First-principles data

1. Ag2SnTe3 (Cmc21, #36): r²SCAN+rVV10 first-neighbor distance r(Sn–Te) 2.73 Å, first-neighbor distance r(Ag–Te) 2.76 Å
2. KPbNiF6 (P312, #149): r²SCAN+U first-neighbor distance r(Ni–F) 2.01 Å, first-neighbor distance r(Pb–F) 2.26 Å, first-neighbor distance r(K–F) 2.68 Å
3. Rb3PaSe4 (Cmmm, #65): r²SCAN+rVV10 first-neighbor distance r(Pa–Se) 2.68 Å, first-neighbor distance r(Rb–Se) 3.31 Å
4. RbCdIn2Cl5 (I4/mcm, #140): r²SCAN+rVV10 first-neighbor distance r(Cd–Cl) 2.48 Å, first-neighbor distance r(In–Cl) 3.05 Å, first-neighbor distance r(Rb–Cl) 3.37 Å